Calculated properties

[r2SCAN+rVV10 + harmonic transition-state theory on rescaled rev-vdW-DF2 geometries and vibrations] S migration at Mo(111) (toward the bulk), 1.9 S nm⁻², incorporation from the most stable surface site into the most stable subsurface site (2.15–4.3 Å deep) (remark: not checked against measurements; the saddle leads to a state with a displaced host atom): lg(k/s⁻¹) at 200 °C = -62.3, lg(k/s⁻¹) at 300 °C = -49.3, lg(k/s⁻¹) at 400 °C = -40.2